Calculated properties

* transition state of the gas-phase abstraction Ta(N(CH3)2)5 + H → Ta(CH3NCH2)(N(CH3)2)4 + H2, via the spin-doublet route: ωB97X-D3(BJ) breaking carbon–hydrogen bond distance 1.25 Å, Mayer bond order of the breaking C–H bond 0.64, hydrogen–hydrogen separation in the developing bond 1.10 Å, Mayer bond index of the incipient H–H bond 0.32
* aqueous hydrolysis step [Ta(C4H3O6)(OH)3]⁻ + H2O → [Ta(C4H3O6)(OH)4]²⁻ + H⁺, ligand, in any protonation state: L-tartrate: r2SCAN-D4/SMD//B3LYP-D4 with no outer waters and a literature proton hydration energy (remark: the same calculation in ωB97M-V/SMD missed its lab check; the method's mean absolute error on like measurements is 4.0 log units) acid dissociation exponent at 25 °C 9.2
* VN (P-6m2), Pd migration by the vacancy mechanism, on N's site, paired with a vacancy of N: optB86b-vdW on r2SCAN geometries (remark: not checked against measurements; an upper bound; activation energies built on it missed their lab check) activation energy for migration within the (001) plane 3.28 eV, upper limit on the migration energy for diffusion in all three dimensions 3.83 eV, maximum saddle-point energy of the dopant-moving jumps, with the lowest dopant–vacancy pair as zero 1.16 eV
* cubic diamond (C), H at an interstitial site complexed with a single vacancy, total spin moment of 2 μB in the -1 charge state and 1 μB in the -2 charge state: HISS + one-dimensional multiphonon theory with HSE06 coupling (remark: from an extrapolated curve; other routes probably dominate; such values missed their lab check badly, and real capture can be far faster) electron capture cross-section σn at 300 K via direct multiphonon emission, defect charge q = -1 before capture 2e-24 cm²